Relaxed structures from a DFT study of these cases:
- MoCl5 adsorbed on a full inhibitor layer of iodoethane (bound by EtI → C2H5* + I*; 2.6 per nm²) on bare Mo(110)
- MoCl5 adsorbed on a full inhibitor layer of iodoethane (bound by EtI → C2H5* + I*; 2.6 per nm²), less one molecule per cell, on bare Mo(110)
- the reaction MoCl5 → MoCl4* + Cl* at a full inhibitor layer of iodoethane (bound by EtI → C2H5* + I*; 2.6 per nm²), less one molecule per cell, on bare Mo(110)

They can include metastable forms and reference structures, such as a clean host or a free molecule. Learned potentials proposed many of the starting structures, and made any amorphous part.

A slab (C8Cl5H20I4Mo89, net moment 2 μB), relaxed in r2SCAN+rVV10 with the first 44 atoms held:
126
Lattice="12.9631 0 0 -6.1003 11.8623 0 0 0 27.5" pbc="T T F"
Mo 6.482 0 6
Mo 9.15 0.539 6
Mo 11.819 1.078 6
Mo 1.525 1.618 6
Mo 4.194 2.157 6
Mo 6.863 2.696 6
Mo 9.532 3.235 6
Mo -0.762 3.774 6
Mo 1.906 4.314 6
Mo 4.575 4.853 6
Mo 7.244 5.392 6
Mo -3.05 5.931 6
Mo -0.381 6.47 6
Mo 2.288 7.01 6
Mo 4.957 7.549 6
Mo 7.625 8.088 6
Mo -2.669 8.627 6
Mo 0 9.166 6
Mo 2.669 9.706 6
Mo 5.338 10.245 6
Mo -4.957 10.784 6
Mo -2.288 11.323 6
Mo 0 0 8.223
Mo 2.669 0.539 8.223
Mo 5.338 1.078 8.223
Mo 8.007 1.618 8.223
Mo 10.676 2.157 8.223
Mo 0.381 2.696 8.223
Mo 3.05 3.235 8.223
Mo 5.719 3.774 8.223
Mo 8.388 4.314 8.223
Mo -1.906 4.853 8.223
Mo 0.763 5.392 8.223
Mo 3.431 5.931 8.223
Mo 6.1 6.47 8.223
Mo 8.769 7.01 8.223
Mo -1.525 7.549 8.223
Mo 1.144 8.088 8.223
Mo 3.813 8.627 8.223
Mo 6.482 9.166 8.223
Mo -3.813 9.706 8.223
Mo -1.144 10.245 8.223
Mo 1.525 10.784 8.223
Mo 4.194 11.323 8.223
Mo 9.162 0.527 10.444
Mo 11.801 1.081 10.446
Mo 4.199 2.156 10.447
Mo 9.511 3.237 10.441
Mo 4.583 4.85 10.433
Mo 7.626 8.087 10.447
Mo -2.661 8.624 10.421
Mo -4.955 10.788 10.45
Mo -2.294 11.341 10.442
Mo 6.484 0 10.451
Mo 1.517 1.613 10.469
Mo 6.857 2.69 10.457
Mo -0.759 3.788 10.462
Mo 1.914 4.317 10.463
Mo 7.247 5.392 10.474
Mo -3.033 5.931 10.456
Mo -0.364 6.479 10.494
Mo 2.287 7.003 10.459
Mo 4.967 7.555 10.471
Mo -0.018 9.162 10.475
Mo 2.661 9.694 10.485
Mo 5.335 10.264 10.467
Mo 2.678 0.578 12.585
Mo 7.934 1.618 12.577
Mo 10.729 2.139 12.593
Mo 0.373 2.69 12.585
Mo 3.055 3.293 12.614
Mo 5.726 3.769 12.587
Mo -1.956 4.799 12.572
Mo 3.423 5.938 12.559
Mo 8.73 7.046 12.588
Mo 3.862 8.653 12.615
Mo 6.494 9.116 12.602
Mo -3.771 9.735 12.563
Mo -1.141 10.216 12.563
Mo 1.549 10.894 12.604
Mo 5.258 1.071 12.668
Mo 8.41 4.276 12.671
Mo 0.75 5.41 12.666
Mo 6.13 6.474 12.68
Mo -1.62 7.488 12.718
Mo 1.164 8.114 12.705
Mo 4.206 11.331 12.703
Mo 6.865 11.837 12.689
C 11.163 0.63 14.439
C 7.438 3.149 14.357
C -1.124 5.934 14.412
C 7.156 7.575 14.374
H 7.536 2.056 14.616
H 8.246 7.493 14.641
H 3.654 10.727 14.573
H 10.869 1.692 14.676
H 6.388 3.37 14.669
H 8.87 4.821 14.724
H -1.652 4.977 14.676
H 5.717 5.874 14.678
H -1.972 8.027 14.71
H 6.902 8.632 14.654
H 12.209 0.579 14.79
H -0.092 5.748 14.764
I 2.858 7.286 14.936
I 0.353 9.935 14.917
I -4.37 11.112 14.946
I 1.538 3.403 15.023
Cl 4.863 1.188 15.127
C 8.399 3.929 15.243
C 6.333 6.644 15.243
C 4.202 11.514 15.213
C -1.709 7.066 15.253
H 9.229 3.307 15.575
H -2.65 6.768 15.716
H 9.485 0.132 15.751
H 5.597 7.183 15.838
H 6.95 6.038 15.901
H 4.797 10.892 15.884
H -1.01 7.397 16.023
H 7.901 4.355 16.115
Cl 4.848 4.078 16.806
Cl 7.445 1.139 17.266
Mo 5.338 1.976 17.539
Cl 3.619 0.609 18.08
Cl 5.736 2.661 19.687

A slab (C8Cl5H20I4Mo89, net moment 2.4 μB), relaxed in r2SCAN+rVV10 with the first 44 atoms held:
126
Lattice="12.9631 0 0 -6.1003 11.8623 0 0 0 27.5" pbc="T T F"
Mo 6.482 0 6
Mo 9.15 0.539 6
Mo 11.819 1.078 6
Mo 1.525 1.618 6
Mo 4.194 2.157 6
Mo 6.863 2.696 6
Mo 9.532 3.235 6
Mo -0.762 3.774 6
Mo 1.906 4.314 6
Mo 4.575 4.853 6
Mo 7.244 5.392 6
Mo -3.05 5.931 6
Mo -0.381 6.47 6
Mo 2.288 7.01 6
Mo 4.957 7.549 6
Mo 7.625 8.088 6
Mo -2.669 8.627 6
Mo 0 9.166 6
Mo 2.669 9.706 6
Mo 5.338 10.245 6
Mo -4.957 10.784 6
Mo -2.288 11.323 6
Mo 0 0 8.223
Mo 2.669 0.539 8.223
Mo 5.338 1.078 8.223
Mo 8.007 1.618 8.223
Mo 10.676 2.157 8.223
Mo 0.381 2.696 8.223
Mo 3.05 3.235 8.223
Mo 5.719 3.774 8.223
Mo 8.388 4.314 8.223
Mo -1.906 4.853 8.223
Mo 0.763 5.392 8.223
Mo 3.431 5.931 8.223
Mo 6.1 6.47 8.223
Mo 8.769 7.01 8.223
Mo -1.525 7.549 8.223
Mo 1.144 8.088 8.223
Mo 3.813 8.627 8.223
Mo 6.482 9.166 8.223
Mo -3.813 9.706 8.223
Mo -1.144 10.245 8.223
Mo 1.525 10.784 8.223
Mo 4.194 11.323 8.223
Mo 11.809 1.076 10.446
Mo 9.513 3.237 10.449
Mo -2.666 8.622 10.422
Mo 2.686 9.705 10.441
Mo 9.16 0.528 10.459
Mo 1.524 1.618 10.467
Mo 4.194 2.16 10.454
Mo 6.859 2.694 10.483
Mo -0.763 3.788 10.46
Mo 1.899 4.316 10.455
Mo 4.574 4.843 10.465
Mo 7.261 5.408 10.459
Mo -3.046 5.922 10.463
Mo -0.378 6.473 10.457
Mo 2.28 7.007 10.458
Mo 4.967 7.551 10.469
Mo 7.625 8.087 10.453
Mo -0.021 9.172 10.453
Mo 5.338 10.262 10.468
Mo -4.955 10.786 10.452
Mo -2.278 11.333 10.463
Mo 0.39 11.86 10.452
Mo 5.745 3.837 12.547
Mo 1.173 8.097 12.544
Mo 2.664 0.556 12.579
Mo 8.014 1.651 12.606
Mo 10.761 2.13 12.583
Mo 0.375 2.691 12.574
Mo -1.941 4.835 12.563
Mo 3.38 5.971 12.573
Mo 8.721 7.042 12.59
Mo 3.845 8.665 12.617
Mo 6.476 9.105 12.616
Mo -3.789 9.727 12.575
Mo -1.174 10.224 12.582
Mo 1.512 10.853 12.583
Mo 5.314 1.065 12.7
Mo 3.028 3.25 12.698
Mo 8.434 4.224 12.748
Mo 0.76 5.397 12.66
Mo 6.117 6.467 12.695
Mo -1.555 7.532 12.695
Mo 4.194 11.326 12.698
Mo 6.864 11.807 12.692
C 11.192 0.602 14.437
C -1.049 6.043 14.401
C 7.138 7.53 14.408
Cl 4.746 2.78 14.54
C 8.05 2.955 14.625
H 9.115 4.922 14.62
H 5.583 5.902 14.619
H -1.587 8.269 14.564
H 3.593 10.777 14.59
H 10.932 1.671 14.675
H -0.014 5.796 14.707
H 8.224 7.406 14.673
H 6.912 8.585 14.705
H 12.235 0.53 14.793
H 8.441 1.934 14.822
H -1.633 5.17 14.762
I 2.654 7.502 14.937
I -4.286 11.156 14.964
I -0.011 11.215 14.971
H 7.059 2.989 15.06
I 1.308 3.395 15.08
C 6.276 6.585 15.224
C -1.451 7.296 15.167
C 4.215 11.505 15.223
C 8.93 3.997 15.275
H 9.926 3.639 15.534
H -2.402 7.18 15.686
H 9.553 0.144 15.821
H 6.857 5.878 15.813
H 4.81 10.839 15.849
H 5.578 7.118 15.869
H -0.675 7.602 15.871
H 8.455 4.423 16.162
Cl 4.149 4.895 17.397
Cl 3.656 1.036 17.668
Cl 6.957 2.249 17.819
Mo 4.818 2.891 18.269
Cl 4.584 3.316 20.47

A slab (C8Cl5H20I4Mo89, net moment 1 μB), relaxed in r2SCAN+rVV10 with the first 44 atoms held:
126
Lattice="12.9631 0 0 -6.1003 11.8623 0 0 0 27.5" pbc="T T F"
Mo 6.482 0 6
Mo 9.15 0.539 6
Mo 11.819 1.078 6
Mo 1.525 1.618 6
Mo 4.194 2.157 6
Mo 6.863 2.696 6
Mo 9.532 3.235 6
Mo -0.762 3.774 6
Mo 1.906 4.314 6
Mo 4.575 4.853 6
Mo 7.244 5.392 6
Mo -3.05 5.931 6
Mo -0.381 6.47 6
Mo 2.288 7.01 6
Mo 4.957 7.549 6
Mo 7.625 8.088 6
Mo -2.669 8.627 6
Mo 0 9.166 6
Mo 2.669 9.706 6
Mo 5.338 10.245 6
Mo -4.957 10.784 6
Mo -2.288 11.323 6
Mo 0 0 8.223
Mo 2.669 0.539 8.223
Mo 5.338 1.078 8.223
Mo 8.007 1.618 8.223
Mo 10.676 2.157 8.223
Mo 0.381 2.696 8.223
Mo 3.05 3.235 8.223
Mo 5.719 3.774 8.223
Mo 8.388 4.314 8.223
Mo -1.906 4.853 8.223
Mo 0.763 5.392 8.223
Mo 3.431 5.931 8.223
Mo 6.1 6.47 8.223
Mo 8.769 7.01 8.223
Mo -1.525 7.549 8.223
Mo 1.144 8.088 8.223
Mo 3.813 8.627 8.223
Mo 6.482 9.166 8.223
Mo -3.813 9.706 8.223
Mo -1.144 10.245 8.223
Mo 1.525 10.784 8.223
Mo 4.194 11.323 8.223
Mo 9.141 0.519 10.412
Mo 4.214 2.153 10.422
Mo 6.866 2.692 10.421
Mo 1.89 4.298 10.443
Mo 4.567 4.867 10.425
Mo 7.625 8.078 10.443
Mo -2.669 8.625 10.414
Mo 5.339 10.259 10.441
Mo -2.3 11.344 10.442
Mo 6.5 0.011 10.476
Mo 11.834 1.073 10.474
Mo 1.524 1.606 10.465
Mo 9.521 3.23 10.464
Mo -0.759 3.758 10.49
Mo 7.239 5.389 10.472
Mo -3.03 5.926 10.472
Mo -0.396 6.487 10.486
Mo 2.289 7.009 10.459
Mo 4.966 7.55 10.451
Mo -0.015 9.175 10.464
Mo 2.655 9.694 10.477
Mo -4.95 10.787 10.462
Mo 10.644 2.119 12.498
Mo 2.985 3.215 12.527
Mo 3.422 5.973 12.532
Mo -1.182 10.227 12.531
Mo 2.67 0.611 12.593
Mo 5.685 3.786 12.594
Mo 0.8 5.366 12.57
Mo 8.724 7.056 12.563
Mo 3.885 8.658 12.605
Mo 6.491 9.066 12.568
Mo -3.768 9.733 12.579
Mo 1.569 10.805 12.634
Mo 4.236 11.249 12.645
Mo 5.334 1.169 12.683
Mo 8.01 1.561 12.702
Mo 8.388 4.236 12.677
Mo -1.903 4.931 12.72
Mo 6.166 6.468 12.748
Mo -1.536 7.472 12.715
Mo 1.143 8.057 12.7
Mo 6.819 11.832 12.73
Mo 0.235 2.699 12.819
H 10.549 2.362 14.435
C 7.234 7.645 14.42
H 7.095 8.784 14.421
C -1.409 2.888 14.503
H 8.38 7.6 14.458
H -1.807 3.923 14.609
C 5.242 11.591 14.618
H 12.328 0.233 14.751
Cl 5.388 4.906 14.777
C -1.523 6.536 14.767
H 10.678 0.546 14.9
Mo 6.755 2.838 14.853
I 1.774 3.918 14.911
H -0.494 6.901 14.91
I 2.972 7.504 14.94
I 0.137 9.758 14.904
H -1.388 5.477 15.03
I -4.15 11.163 14.998
Cl 8.242 0.959 15.091
Cl 4.931 1.24 15.099
Cl 8.628 4.373 15.114
H 5.615 9.598 15.474
H -2.619 8.226 15.623
C 5.109 10.532 15.707
C -2.431 7.168 15.824
H -3.391 6.66 15.892
C 6.882 7.341 15.886
H 4.056 10.291 15.871
H -0.281 1.763 16.044
C -1.022 2.558 15.964
H 5.808 7.42 16.057
H 7.195 6.338 16.17
H -0.604 3.441 16.448
H 11.057 2.266 16.537
H 7.381 8.054 16.551
H 5.508 10.904 16.659
H -1.963 7.102 16.813
Cl 6.583 3.024 17.252

A slab (C8Cl5H20I4Mo89, net moment 0.9 μB), relaxed in r2SCAN+rVV10 with the first 44 atoms held:
126
Lattice="12.9631 0 0 -6.1003 11.8623 0 0 0 27.5" pbc="T T F"
Mo 6.482 0 6
Mo 9.15 0.539 6
Mo 11.819 1.078 6
Mo 1.525 1.618 6
Mo 4.194 2.157 6
Mo 6.863 2.696 6
Mo 9.532 3.235 6
Mo -0.762 3.774 6
Mo 1.906 4.314 6
Mo 4.575 4.853 6
Mo 7.244 5.392 6
Mo -3.05 5.931 6
Mo -0.381 6.47 6
Mo 2.288 7.01 6
Mo 4.957 7.549 6
Mo 7.625 8.088 6
Mo -2.669 8.627 6
Mo 0 9.166 6
Mo 2.669 9.706 6
Mo 5.338 10.245 6
Mo -4.957 10.784 6
Mo -2.288 11.323 6
Mo 0 0 8.223
Mo 2.669 0.539 8.223
Mo 5.338 1.078 8.223
Mo 8.007 1.618 8.223
Mo 10.676 2.157 8.223
Mo 0.381 2.696 8.223
Mo 3.05 3.235 8.223
Mo 5.719 3.774 8.223
Mo 8.388 4.314 8.223
Mo -1.906 4.853 8.223
Mo 0.763 5.392 8.223
Mo 3.431 5.931 8.223
Mo 6.1 6.47 8.223
Mo 8.769 7.01 8.223
Mo -1.525 7.549 8.223
Mo 1.144 8.088 8.223
Mo 3.813 8.627 8.223
Mo 6.482 9.166 8.223
Mo -3.813 9.706 8.223
Mo -1.144 10.245 8.223
Mo 1.525 10.784 8.223
Mo 4.194 11.323 8.223
Mo 9.146 0.516 10.421
Mo 4.22 2.152 10.413
Mo 6.872 2.691 10.421
Mo 1.887 4.298 10.448
Mo 4.566 4.869 10.421
Mo 7.621 8.085 10.449
Mo -2.672 8.624 10.418
Mo 5.343 10.265 10.438
Mo -2.293 11.342 10.446
Mo 6.502 0.011 10.475
Mo 11.838 1.078 10.474
Mo 1.522 1.602 10.464
Mo 9.525 3.231 10.472
Mo -0.763 3.752 10.498
Mo 7.241 5.393 10.47
Mo -3.046 5.923 10.454
Mo -0.401 6.471 10.482
Mo 2.285 7.012 10.461
Mo 4.964 7.55 10.456
Mo -0.015 9.175 10.462
Mo 2.656 9.691 10.474
Mo -4.945 10.791 10.467
Mo 10.642 2.115 12.512
Mo 2.996 3.212 12.516
Mo 3.416 5.975 12.538
Mo 2.682 0.619 12.576
Mo 5.684 3.788 12.58
Mo 0.805 5.372 12.574
Mo 8.722 7.062 12.566
Mo -1.53 7.472 12.621
Mo 3.87 8.646 12.614
Mo 6.475 9.074 12.582
Mo -3.756 9.738 12.587
Mo -1.171 10.226 12.553
Mo 1.561 10.806 12.626
Mo 4.206 11.257 12.607
Mo 5.346 1.166 12.685
Mo 8.011 1.564 12.721
Mo 8.397 4.254 12.674
Mo 6.172 6.477 12.744
Mo 1.135 8.079 12.698
Mo 0.234 2.698 12.814
Mo -1.904 4.936 12.799
Mo 6.808 11.789 12.78
H 10.558 2.402 14.447
C 7.241 7.663 14.431
H 7.095 8.799 14.44
C -1.429 2.988 14.481
H -0.951 7.344 14.535
H 8.391 7.624 14.464
H -1.858 4.033 14.58
C 5.368 11.505 14.622
H 4.282 11.813 14.55
Cl 5.354 4.957 14.741
C -1.333 6.288 14.673
Mo 6.706 2.872 14.85
I 1.838 3.818 14.928
I 2.916 7.484 14.949
I 0.185 9.846 14.942
H 11.883 0.566 15.028
H -0.382 5.812 14.955
I -4.21 11.259 14.958
Cl 8.263 1.074 15.138
Cl 4.915 1.239 15.102
Cl 8.557 4.396 15.103
H 5.084 9.461 15.335
C 5.387 10.437 15.711
H -3.169 6.817 15.752
C -2.186 6.385 15.938
C 6.89 7.341 15.894
C -1.054 2.758 15.968
H -0.338 1.948 16.111
H 5.818 7.429 16.07
H 7.196 6.332 16.163
H 6.375 10.332 16.16
H -0.604 3.658 16.388
H -2.338 5.412 16.406
H 4.691 10.701 16.516
H 11.011 2.538 16.553
H 7.397 8.039 16.568
H -1.68 7.021 16.674
Cl 6.494 3.097 17.245

A slab (C8H20I4Mo88), relaxed in r2SCAN+rVV10 with the first 44 atoms held:
120
Lattice="12.9631 0 0 -6.1003 11.8623 0 0 0 25" pbc="T T F"
Mo 6.482 0 6
Mo 9.15 0.539 6
Mo 11.819 1.078 6
Mo 1.525 1.618 6
Mo 4.194 2.157 6
Mo 6.863 2.696 6
Mo 9.532 3.235 6
Mo -0.762 3.774 6
Mo 1.906 4.314 6
Mo 4.575 4.853 6
Mo 7.244 5.392 6
Mo -3.05 5.931 6
Mo -0.381 6.47 6
Mo 2.288 7.01 6
Mo 4.957 7.549 6
Mo 7.625 8.088 6
Mo -2.669 8.627 6
Mo 0 9.166 6
Mo 2.669 9.706 6
Mo 5.338 10.245 6
Mo -4.957 10.784 6
Mo -2.288 11.323 6
Mo 0 0 8.223
Mo 2.669 0.539 8.223
Mo 5.338 1.078 8.223
Mo 8.007 1.618 8.223
Mo 10.676 2.157 8.223
Mo 0.381 2.696 8.223
Mo 3.05 3.235 8.223
Mo 5.719 3.774 8.223
Mo 8.388 4.314 8.223
Mo -1.906 4.853 8.223
Mo 0.763 5.392 8.223
Mo 3.431 5.931 8.223
Mo 6.1 6.47 8.223
Mo 8.769 7.01 8.223
Mo -1.525 7.549 8.223
Mo 1.144 8.088 8.223
Mo 3.813 8.627 8.223
Mo 6.482 9.166 8.223
Mo -3.813 9.706 8.223
Mo -1.144 10.245 8.223
Mo 1.525 10.784 8.223
Mo 4.194 11.323 8.223
Mo 6.486 0.002 10.447
Mo 4.197 2.167 10.433
Mo 9.516 3.239 10.448
Mo -2.666 8.62 10.427
Mo 2.685 9.707 10.444
Mo 9.165 0.528 10.454
Mo 11.812 1.085 10.46
Mo 1.523 1.617 10.476
Mo 6.859 2.697 10.456
Mo -0.76 3.786 10.466
Mo 1.915 4.317 10.46
Mo 4.575 4.851 10.451
Mo 7.248 5.391 10.48
Mo -3.043 5.925 10.461
Mo -0.376 6.47 10.465
Mo 2.284 7.008 10.459
Mo 4.967 7.551 10.474
Mo 7.625 8.086 10.453
Mo -0.021 9.168 10.45
Mo 5.338 10.265 10.469
Mo -4.957 10.788 10.455
Mo -2.29 11.328 10.456
Mo 2.7 0.582 12.589
Mo 5.306 1.028 12.602
Mo 7.976 1.653 12.571
Mo 10.736 2.154 12.611
Mo 0.39 2.708 12.601
Mo 5.728 3.73 12.607
Mo -1.954 4.824 12.582
Mo 0.747 5.403 12.645
Mo 3.401 5.954 12.586
Mo 8.724 7.044 12.6
Mo 1.185 8.1 12.55
Mo 3.84 8.667 12.613
Mo 6.486 9.122 12.609
Mo -3.787 9.732 12.577
Mo -1.163 10.203 12.585
Mo 1.5 10.859 12.585
Mo 3.083 3.288 12.651
Mo 8.398 4.273 12.69
Mo 6.113 6.48 12.684
Mo -1.566 7.521 12.701
Mo 4.196 11.344 12.698
Mo 6.871 11.824 12.69
C 11.17 0.62 14.448
C 7.424 3.157 14.407
C -1.037 5.986 14.4
C 7.112 7.569 14.396
H -1.515 8.226 14.582
H 3.588 10.777 14.575
H 10.909 1.689 14.69
H 7.573 2.073 14.65
H 6.354 3.333 14.7
H -1.667 5.128 14.746
H -0.014 5.692 14.713
H 5.598 5.922 14.656
H 8.193 7.439 14.679
H 6.901 8.639 14.667
H 12.212 0.536 14.803
H 8.813 4.862 14.786
I 2.634 7.529 14.953
I -4.271 11.163 14.974
I -0.09 11.332 14.972
I 1.602 3.351 15.079
C 6.223 6.673 15.242
C -1.408 7.244 15.175
C 4.177 11.526 15.217
C 8.36 3.966 15.303
H 9.204 3.364 15.637
H -2.361 7.146 15.695
H 9.484 0.171 15.77
H 5.48 7.249 15.792
H 6.793 6.051 15.929
H -0.622 7.526 15.881
H 4.753 10.875 15.877
H 7.851 4.386 16.173

A slab (C6Cl5H15I3Mo89, net moment 0.9 μB), relaxed in r2SCAN+rVV10 with the first 44 atoms held:
118
Lattice="12.9631 0 0 -6.1003 11.8623 0 0 0 25" pbc="T T F"
Mo 6.482 0 6
Mo 9.15 0.539 6
Mo 11.819 1.078 6
Mo 1.525 1.618 6
Mo 4.194 2.157 6
Mo 6.863 2.696 6
Mo 9.532 3.235 6
Mo -0.762 3.774 6
Mo 1.906 4.314 6
Mo 4.575 4.853 6
Mo 7.244 5.392 6
Mo -3.05 5.931 6
Mo -0.381 6.47 6
Mo 2.288 7.01 6
Mo 4.957 7.549 6
Mo 7.625 8.088 6
Mo -2.669 8.627 6
Mo 0 9.166 6
Mo 2.669 9.706 6
Mo 5.338 10.245 6
Mo -4.957 10.784 6
Mo -2.288 11.323 6
Mo 0 0 8.223
Mo 2.669 0.539 8.223
Mo 5.338 1.078 8.223
Mo 8.007 1.618 8.223
Mo 10.676 2.157 8.223
Mo 0.381 2.696 8.223
Mo 3.05 3.235 8.223
Mo 5.719 3.774 8.223
Mo 8.388 4.314 8.223
Mo -1.906 4.853 8.223
Mo 0.763 5.392 8.223
Mo 3.431 5.931 8.223
Mo 6.1 6.47 8.223
Mo 8.769 7.01 8.223
Mo -1.525 7.549 8.223
Mo 1.144 8.088 8.223
Mo 3.813 8.627 8.223
Mo 6.482 9.166 8.223
Mo -3.813 9.706 8.223
Mo -1.144 10.245 8.223
Mo 1.525 10.784 8.223
Mo 4.194 11.323 8.223
Mo 11.815 1.093 10.446
Mo 4.202 2.158 10.435
Mo 6.85 2.714 10.436
Mo -3.045 5.923 10.445
Mo -0.396 6.479 10.431
Mo 4.993 7.546 10.432
Mo -2.666 8.627 10.447
Mo 2.683 9.68 10.428
Mo 5.328 10.241 10.427
Mo 6.494 0.009 10.48
Mo 9.133 0.529 10.466
Mo 1.518 1.623 10.494
Mo 9.501 3.224 10.479
Mo -0.762 3.784 10.457
Mo 1.888 4.301 10.486
Mo 4.563 4.852 10.453
Mo 7.254 5.406 10.475
Mo 2.274 6.993 10.465
Mo 7.642 8.108 10.48
Mo 0.008 9.168 10.479
Mo -4.945 10.799 10.48
Mo -2.289 11.31 10.452
Mo 5.424 1.044 12.54
Mo 3.486 5.968 12.546
Mo 4.086 11.344 12.526
Mo 2.69 0.591 12.618
Mo 10.699 2.211 12.582
Mo 5.781 3.735 12.574
Mo -1.892 4.89 12.564
Mo 0.739 5.36 12.638
Mo 8.771 7.07 12.605
Mo -1.54 7.532 12.593
Mo 1.09 8.03 12.602
Mo 3.797 8.63 12.564
Mo 6.441 9.167 12.632
Mo -1.203 10.178 12.61
Mo 6.82 11.827 12.613
Mo 0.293 2.658 12.749
Mo 3.129 3.24 12.708
Mo 8.396 4.313 12.668
Mo 6.103 6.506 12.664
Mo 1.492 10.732 12.713
Mo 8.096 1.634 12.768
Mo -3.742 9.768 12.755
H 10.181 0.082 14.421
C 9.636 1.07 14.438
C 7.342 3.351 14.424
C 7.117 7.486 14.423
H 8.943 4.951 14.531
H 5.492 5.919 14.55
H 10.507 1.791 14.552
H 6.292 3.63 14.709
H 8.166 7.206 14.714
Cl 3.299 1.686 14.819
H 7.407 2.298 14.758
H 7.049 8.526 14.764
Cl 6.121 10.782 14.844
Mo 1.308 0.271 14.854
I 2.361 5.071 14.929
I -0.199 11.412 14.926
I 2.472 8.949 14.953
Cl 0.046 2.367 15.165
C 8.369 4.188 15.168
C 6.087 6.664 15.181
Cl -3.639 9.971 15.17
H 9.156 3.577 15.603
H 5.32 7.306 15.611
C 9.148 0.958 15.904
H 7.942 4.822 15.944
H 8.563 0.048 16.028
H 6.508 6.032 15.962
H 8.535 1.792 16.24
H 10.011 0.89 16.575
Cl 1.338 0.321 17.279

A slab (C6Cl5H15I3Mo89, net moment 0.2 μB), relaxed in r2SCAN+rVV10 with the first 44 atoms held:
118
Lattice="12.9631 0 0 -6.1003 11.8623 0 0 0 25" pbc="T T F"
Mo 6.482 0 6
Mo 9.15 0.539 6
Mo 11.819 1.078 6
Mo 1.525 1.618 6
Mo 4.194 2.157 6
Mo 6.863 2.696 6
Mo 9.532 3.235 6
Mo -0.762 3.774 6
Mo 1.906 4.314 6
Mo 4.575 4.853 6
Mo 7.244 5.392 6
Mo -3.05 5.931 6
Mo -0.381 6.47 6
Mo 2.288 7.01 6
Mo 4.957 7.549 6
Mo 7.625 8.088 6
Mo -2.669 8.627 6
Mo 0 9.166 6
Mo 2.669 9.706 6
Mo 5.338 10.245 6
Mo -4.957 10.784 6
Mo -2.288 11.323 6
Mo 0 0 8.223
Mo 2.669 0.539 8.223
Mo 5.338 1.078 8.223
Mo 8.007 1.618 8.223
Mo 10.676 2.157 8.223
Mo 0.381 2.696 8.223
Mo 3.05 3.235 8.223
Mo 5.719 3.774 8.223
Mo 8.388 4.314 8.223
Mo -1.906 4.853 8.223
Mo 0.763 5.392 8.223
Mo 3.431 5.931 8.223
Mo 6.1 6.47 8.223
Mo 8.769 7.01 8.223
Mo -1.525 7.549 8.223
Mo 1.144 8.088 8.223
Mo 3.813 8.627 8.223
Mo 6.482 9.166 8.223
Mo -3.813 9.706 8.223
Mo -1.144 10.245 8.223
Mo 1.525 10.784 8.223
Mo 4.194 11.323 8.223
Mo 11.796 1.111 10.434
Mo 4.187 2.156 10.425
Mo -0.774 3.779 10.425
Mo 4.584 4.839 10.406
Mo 2.298 6.999 10.426
Mo 2.69 9.692 10.432
Mo -2.296 11.295 10.45
Mo 0.385 11.855 10.444
Mo 9.15 0.55 10.474
Mo 1.522 1.611 10.456
Mo 6.873 2.697 10.467
Mo 9.513 3.257 10.463
Mo 1.907 4.299 10.454
Mo 7.249 5.409 10.47
Mo -3.034 5.947 10.476
Mo -0.362 6.452 10.451
Mo 4.971 7.561 10.454
Mo 7.632 8.117 10.516
Mo -2.658 8.622 10.474
Mo -0.006 9.151 10.479
Mo 5.342 10.275 10.475
Mo -4.972 10.793 10.466
Mo 3.433 5.934 12.542
Mo 3.806 8.674 12.542
Mo 1.538 10.82 12.548
Mo -0.005 0.013 12.621
Mo 2.7 0.595 12.588
Mo 5.324 1.01 12.558
Mo 10.728 2.18 12.59
Mo 0.449 2.705 12.603
Mo 3.15 3.262 12.608
Mo 5.737 3.729 12.585
Mo -1.93 4.826 12.613
Mo 0.779 5.327 12.554
Mo 6.031 6.458 12.621
Mo 1.209 8.117 12.637
Mo 7.978 1.651 12.681
Mo 8.395 4.336 12.668
Mo 8.731 7.115 12.708
Mo -1.52 7.512 12.681
Mo 6.444 9.148 12.689
Mo -1.205 10.202 12.692
Mo 4.188 11.374 12.677
Mo -3.776 9.737 12.781
C 11.15 0.723 14.435
H 8.915 5.113 14.438
H 5.324 5.726 14.422
C 6.812 7.411 14.423
C 7.42 3.437 14.454
Cl 7.538 10.498 14.554
H 3.678 10.791 14.603
H 10.786 1.76 14.681
Cl -0.244 8.731 14.686
H 12.193 0.738 14.777
H 7.671 2.419 14.783
H 6.356 3.575 14.767
Cl -1.755 6.011 14.838
H 7.857 7.21 14.751
H 6.618 8.423 14.802
Mo -2.615 8.491 14.848
I 6.614 0.151 14.906
I 2.028 2.166 14.941
I 2.081 6.241 14.961
C 8.383 4.369 15.139
C 5.831 6.492 15.11
C 4.259 11.556 15.223
H 4.997 7.048 15.535
H 9.207 3.838 15.613
H 9.577 0.143 15.835
H 4.913 10.939 15.839
H 7.947 5.064 15.853
H 6.277 5.863 15.879
Cl -2.555 10.597 15.952
Cl -3.927 7.766 16.684
